First-principles data

* a single Ag adatom at an A step (with a square microfacet) of Hf(0001): transition-state theory on RPBE with PBEsol's prefactor (remark: the same calculation in r2SCAN+rVV10 missed its lab check on barriers; the slab's magnetism may be an artefact; the prefactor is assumed, and may be tenfold off) rate constant k(25 °C) per path for descent of the step by the exchange mechanism 1.6e-08 s⁻¹, rate constant k(100 °C) per path for descent of the step by the exchange mechanism 0.00016 s⁻¹, rate constant k(250 °C) per path for descent of the step by the exchange mechanism 6.1 s⁻¹, rate constant k(400 °C) per path for descent of the step by the exchange mechanism 2100 s⁻¹